Simulation summary

formula	space group	system	method	remark	result
elementary step Al(CH3)Cl2* + * → AlCl2* + CH3* on Ru(0001)	-	-	RPBE//rev-vdW-DF2	this method puts whole depositions too far uphill; a bond is so stretched that an adsorbate may be little more than its pieces	ΔE of reaction with adsorbates at infinite separation -0.13 eV
*SiClI3 → *SiClI2 + *I on t-MoSi2(112) (tetragonal phase, Si-terminated)	-	-	r2SCAN+rVV10//rev-vdW-DF2	the same calculation in rev-vdW-DF2 missed its lab check; an adsorbate has partly split; the saddle is mainly another motion than the bond's breaking; further bonds break past the saddle	barrier height from the adsorbed reactant to the transition state 0.17 eV
gas-phase electron-impact dissociative ionization BaCl + e⁻ → Ba⁺ + Cl + 2e⁻	-	-	B2GP-PLYP-D3(BJ)//ωB97X-D3(BJ)	not checked against measurements	reaction threshold energy from thermochemistry at 0 K 9.81 eV
gaseous W(CO)2(NH3)	-	name: amminedicarbonyltungsten	binary-encounter-Bethe (BEB) theory on Hartree-Fock orbitals with an ωB97M-V threshold	not checked against measurements; Hartree-Fock's electronic state may differ from DFT's	50 eV total electron ionisation (EI) cross-section 14.5 Å²; 70 eV total electron ionisation (EI) cross-section 15.3 Å²; 100 eV total electron ionisation (EI) cross-section 14.9 Å²; 200 eV total electron ionisation (EI) cross-section 12.1 Å²; 500 eV total electron ionisation (EI) cross-section 7.23 Å²; 1000 eV total electron ionisation (EI) cross-section 4.42 Å²
wurtzite gallium(III) nitride	-	F_N center, spin magnetic moments of 1 and 0 μB in charge states +1 and 0, respectively	HSE06 + one-dimensional multiphonon theory	one charge is never the lowest (negative U); near or past the s-wave limit, so it only shows fast capture; such values missed their lab check badly, and real capture can be far faster	σn (direct multiphonon, 300 K, q = +1) 2.1e-12 cm²; σn (direct multiphonon, 150 K, q = +1) 4.2e-12 cm²; σn (direct multiphonon, 450 K, q = +1) 1.4e-12 cm²; direct multiphonon electron capture coefficient at room temperature for the defect in charge state +1 5.6e-05 cm³/s; local Arrhenius activation energy of the electron-capture cross-section σn at about 300 K, trap charge +1 before capture -0.03 eV
*Mo(C6H6) → *Mo + *C6H6 on Mo(111)	-	-	harmonic transition-state theory on optB88-vdW//rev-vdW-DF2	the same calculation in rev-vdW-DF2 missed its lab check on barriers; the saddle has no imaginary mode on a rigid slab; an earlier saddle may be higher	log10 k_fwd (s⁻¹) at 200 °C 3.4; log10 k_fwd (s⁻¹) at 300 °C 5.0; log10 k_fwd (s⁻¹) at 400 °C 6.1; log10 of the reverse reaction rate per site in s⁻¹ at unit coverages and 300 °C 8.7
amorphous InGaZnO4 of low density (5.24 g/cm³)	-	Ga atom (bonded to 5 O; 3.96 Å from the defect) at an O vacancy (charge 0; the missing O was bonded to 1 In, 1 Ga and 1 Zn; nearest metals Ga at 1.5 Å, In at 1.9 Å, Zn at 3.0 Å, Zn at 3.4 Å and Zn at 3.7 Å)	r²SCAN	such values missed their lab check; a learned potential made the glass	gallium-71 quadrupolar coupling C_Q -20.9 MHz; electric field gradient asymmetry parameter 0.62
germanium monotelluride	R3m, #160	polar rhombohedral structure, in tension along [10-10], other stresses relaxed	HSE06 on r2SCAN geometries	the same calculation in r2SCAN missed its lab check; a rough estimate, from a coarse k-mesh; the functionals may not fail in the same way	theoretical tensile strength (estimated at the strain of the r2SCAN stress peak) 1.63 GPa
the gas-phase ligand exchange MoO2F2 + SiH2Cl2 → MoH(O)2F + SiHCl2F	-	-	ωB97X-D3(BJ)	-	molar activation entropy from infinitely separated reactants along the singlet reaction path at 1 bar and 298 K -174.0 J/(mol K); ZPE contribution to ΔH‡ relative to the separated reactants on the singlet surface 4.9 kJ/mol
amorphous TiO2 with 4.1 OH per nm²	-	reaction Ru(tmm)(CO)3 → Ru(tmm)(CO)2* + CO (Ru(tmm)(CO)3 = tricarbonyl(trimethylenemethane)ruthenium) at a full inhibitor layer of acetylacetone (enol) (bound by Hacac + OH* → C5H7O2* + H2O; 2.0 per nm²), less one molecule per cell,, 1.46 nm² cell, gas at 10 Pa	transition-state theory on HSE06-D3(BJ)//r2SCAN+rVV10	not checked against measurements; from a constrained structure, not a true saddle; one patch of a glass that a learned potential made; with estimated vibrations	log10 of net reaction events per site per second at 150 °C, disregarding competing reactions -13.8; log10 of net reaction events per site per second at 250 °C, disregarding competing reactions -11.3; log10 of net reaction events per site per second at 350 °C, disregarding competing reactions -9.6
electron-impact ion-pair formation from gas-phase BCl2(AsH3) producing BCl2⁻ and AsH3⁺	-	-	B2GP-PLYP-D3(BJ)//ωB97X-D3(BJ)	not checked against measurements	reaction threshold energy from thermochemistry at 0 K 8.85 eV
polar o-phase (Pca21) HfO2 (101) film with 4 layers of metal ions and vacuum on both sides	-	P ∥ c, F⁻(ads) on the P+ face and substitutional F_O on the P− face, 1 of each per 36 Å² cell	r2SCAN+rVV10	not checked against measurements; the k-mesh can miss a band edge	ionization potential of the positively poled surface 6.84 eV; ionization energy of the negative polar surface 7.53 eV; χ (P⁺ surface) 2.53 eV; Eea (negatively polarised face) 3.22 eV; calculated band gap (counting any surface states) 4.31 eV
atomic I adsorbed on Al/Ni-terminated NiAl(110)	-	-	RPBE//rev-vdW-DF2	the same calculation in rev-vdW-DF2 missed its lab check	adsorption energy E_ads (negative = bound) -2.14 eV; formation energy referenced to gas-phase HI and H2 -1.11 eV
O-MoO2Br*-bearing amorphous SiO2 surface with 4.1 OH per nm², made by O-H* + MoO2Br2 → O-MoO2Br* + HBr	-	reaction MoO2Br* + H2 → MoHOBr(OH)*, 1.45 nm² supercell, gas pressure 10 Pa	transition-state theory on rev-vdW-DF2//r2SCAN+rVV10	not checked against measurements; a lower path may exist; one patch of a glass that a learned potential made; the slab has a lower form; with estimated vibrations	decadic logarithm of the rate coefficient in s⁻¹ for reaction out of the adsorbed state at 250 °C -3.7
In-Ga-Zn oxide (amorphous, 5:1:3 metal atomic ratio)	-	In atom (bonded to 6 O; 3.02 Å from the defect) at interstitial H (charge -1; as a hydroxyl; nearest metals Zn at 2.3 Å, Zn at 2.6 Å, Zn at 2.6 Å, In at 2.7 Å and Ga at 3.0 Å)	LAK on r2SCAN geometries	such values missed their lab check, which had only other elements; a learned potential made the glass; it may ionize in a larger cell; metals trap two of the electrons, and in HSE06 such forms are almost never as stable as charge +1	C_Q (e²qQ/h) of ¹¹⁵In -82 MHz
LiTaO3	R3c	LiNbO3-type structure, in shear on (0001) along [1-100], other stresses relaxed	GGA-PBEsol	not checked against measurements	shear strain (engineering) at peak stress 14 %
a free-standing (100) film of 2 cation layers cut from polar orthorhombic (Pca21) Hf0.5Zr0.5O2	-	polar axis c, Hf and Zr in alternate planes, in-plane lattice relaxed, with areas as cut, bare, faces named by its polarization as cut	r2SCAN+rVV10	not checked against measurements; the film left that phase as it relaxed, and what it became depends on the search	average M–O_2c bond length on the positive polar face 1.96 Å; average Bader charge of O_2c on the P+ surface -1.22 e; average M–O_4c bond length on the positive polar face 2.22 Å; average Bader charge of O_4c on the P+ surface -1.38 e
neutral Ne atom interacting with a neutral Al atom in vacuum	-	most stable electronic state found within the spin-unrestricted approach	scalar-relativistic LDA	unlike r2SCAN's	Nα − Nβ at R = 0.1 Å 1
In-Ga-Zn oxide (amorphous, 1:3:2 metal atomic ratio)	-	O atom (neighbours Ga at 1.88 Å (which has 4 O), Ga at 1.90 Å (4 O), Ga at 1.99 Å (5 O); 3.3 Å from the defect) at an O vacancy (charge +2; the missing O was bonded to 1 In, 1 Ga and 1 Zn; nearest metals Zn at 2.4 Å, In at 2.5 Å, Ga at 2.8 Å, Zn at 3.1 Å and Zn at 3.3 Å), broadened by 1 eV, energy scale aligned to the experimental peak of ZnO	r2SCAN with half a core hole	such values missed their lab check; a learned potential made the glass	oxygen K-edge photoabsorption onset (defined by σ reaching 0.25 Mb) 532.57 eV; O K-edge XAS intensity-weighted average energy (IWAE, 528–548 eV) 539.09 eV; E_peak (O K-edge XAS, peak 1 of 3) 534.9 eV; O K-edge absorption peak energy (2nd of 3 peaks) 537.0 eV; E_peak (O K-edge absorption, peak 3 of 3) 542.5 eV
In-Zn-O in the amorphous phase (In:Zn at. ratio 1:3)	-	O atom (bonded to 1 In and 3 Zn; 2.87 Å from the defect) at interstitial H (charge +1; as a hydroxyl; nearest metals Zn at 2.4 Å, Zn at 2.4 Å, Zn at 2.4 Å, In at 2.5 Å and In at 2.7 Å)	r²SCAN	not checked against measurements; a learned potential made the glass; without the cell's charged background, about 0.2 eV higher per unit of positive charge; with the core hole its sign may differ	initial-state oxygen 1s core-electron binding energy minus its mean value in the film without defects 0.26 eV; initial-state O 1s core-level binding energy shift relative to the same atom in the defect-free structure 0.05 eV
added gallium atom in amorphous SiOₓ at x = 1.5	-	q = +1, mean over supercells	r2SCAN+rVV10 on r2SCAN geometries	not checked against measurements; the glass is a bond-switching model	Em (10 Å, from lowest-energy site) 0.88 eV
reaction Cu(acac)2* → Cu(acac)* + acac* on Al-terminated θ-CuAl2(001) precovered with 21.9 Cu per nm²	-	1.83 nm² cell, acac: acetylacetonate	harmonic transition-state theory on r2SCAN+rVV10//rev-vdW-DF2	the same calculation in rev-vdW-DF2 missed its lab check on clean surfaces' barriers; the surface itself rearranges; the layer rearranges into a lower form than its reference; an adsorbed state may be short-lived; it may split as it lands; the barrier may be far too high, as the path may not begin at the reactant's lowest pose; counts from the reactant's rearranged layer; the layer is metastable; may be too fast, as any rise to the separated fragments isn't counted	log10 k_fwd (s⁻¹) at 200 °C 6.6; log10 k_fwd (s⁻¹) at 300 °C 7.8; log10 k_fwd (s⁻¹) at 400 °C 8.7
gaseous SiF3(SH)	-	name: trifluoro(sulfanyl)silane	ωB97M-V without VV10//ωB97X-D3(BJ)	-	permanent dipole moment (PDM) 1.58 D
cobalt disilicide	Fm-3m, #225	free-standing (111) nanofilm (thickness 1.23 nm), 12 atomic planes, both surfaces ending in Si 0.77 Å above the adjacent Co plane as cut, ordered O overlayer adsorbed on the upper surface at a coverage of 8.2 atoms nm⁻²	r²SCAN	-	adsorbate height h_O measured from the film's topmost atom 1.00 Å; shortest O–Si adsorbate–substrate distance 1.60 Å
Zn-substituted wurtzite Al0.67Sc0.33N, 6.25% on cation sites, with 2.08% of N sites vacant to compensate	-	stress-free, single Al29Sc16Zn3N47 special quasirandom structure, collective polarization reversal through the hexagonal-BN-like intermediate	DFT-LDA	the same calculation in r2SCAN+rVV10 missed its lab check; real films switch at far lower fields	intrinsic coercive field from max. dE/dP along the path, forward switching 8.6 MV/cm; intrinsic Ec from the steepest slope of the path (backward) 6.9 MV/cm
In-Ga-Zn oxide (amorphous, 1:1:2 metal atomic ratio)	-	In atom (neighbours O at 2.12, 2.13, 2.15 and 2.28 Å; nearest metal Zn at 3.02 Å; 3.48 Å from the defect) with the most spin in its sphere at an O vacancy holding one H (charge 0; as H on metal; the missing O was bonded to 1 In, 1 Ga and 2 Zn; nearest metals Zn at 1.9 Å, Ga at 2.0 Å, In at 2.1 Å, Zn at 2.3 Å and Zn at 3.4 Å)	HSE06 on r2SCAN geometries	a learned potential made the glass; it may ionize in a larger cell; this form is never the stable one in HSE06	s-channel spin population in the atom's projector augmented-wave sphere 0.092 electrons; p-electron spin moment of the atom within its PAW sphere 0.049 electrons; d component of the site-projected spin magnetisation (PAW sphere) 0.011 electrons
interstitially incorporated Sn in amorphous W2N	-	optimized from starting points in the largest free-volume pockets, avg. over sites	r²SCAN	not checked against measurements; a learned potential made the glass; the glass settled further at some sites	insertion energy relative to bulk Sn 0.92 eV
amorphous In-Ga oxide (In:Ga = 1:5)	-	14 O atoms (those within 4 Å of the defect) at an O vacancy (charge 0; the missing O was bonded to 2 In and 2 Ga; nearest metals In at 2.0 Å, In at 2.0 Å, Ga at 2.1 Å, Ga at 2.5 Å and Ga at 3.1 Å)	r²SCAN	not checked against measurements; a learned potential made the glass	mean O 1s binding energy shift in the initial-state approximation, relative to the same atoms without the defect -0.02 eV
hydrogenated amorphous carbon (a-C:H) with 36% H (modelled as C96H54)	-	reaction C=C + HF → C(F)-CH of one molecule with one C=C bond, at one 1.37 Å bond picked for a low product, with the attacked C bonded to 1 H and 2 C, and the double bond's other C to 3 C at angles of 108° and 127° to the bond, at the transition state	r2SCAN+rVV10	the glass is a bond-switching model	magnitude of the imaginary frequency with all other glass atoms fixed 1241 cm⁻¹; distance from the attacked C to the double bond's other C 1.42 Å; C(attacked)–F(molecule) distance 2.51 Å; separation between the incoming molecule's F and the transferred H 1.59 Å; distance from the double bond's other C to the transferred H 1.30 Å
diamond cubic silicon	-	Si_i center, minimum-energy configuration at every charge state	HSE	-	(−1/0) CTL above the VBM 1.07 eV; rate of change with pressure of ET − EV for the (0/-1) level -10 meV/GPa; pressure derivative of the (0/-1) level depth below the conduction-band minimum -8 meV/GPa
oxygen vacancy in amorphous mixed In–Zn oxide, metal ratio In:Zn = 5:1	-	174-atom cell, configuration 5	DD-PBE0 + transition-state theory with r2SCAN prefactors	a learned potential made the glass; not checked against measurements; corrected for the glass's own relaxation	Arrhenius Ea of defect diffusivity D, charge +2, 100–400 °C 0.91 eV; common logarithm of the pre-exponential diffusion constant D₀ in cm² s⁻¹, charge state +2, 100 to 400 °C -2.6
the reaction SiI2N(C(CH3)(NCH(CH3)2))(CH(CH3)2)* → iPr-amd* + SiI2* on Ni/Si-terminated NiSi(111)	-	iPr-amd: N,N'-diisopropylacetamidinate	harmonic transition-state theory on optB88-vdW//rev-vdW-DF2	the same calculation in rev-vdW-DF2 missed its lab check on barriers; close to its periodic image, so may depend on the cell's size; further bonds break past the saddle	log10 k_fwd (s⁻¹) at 200 °C 4.4; log10 k_fwd (s⁻¹) at 300 °C 5.9; log10 k_fwd (s⁻¹) at 400 °C 7.0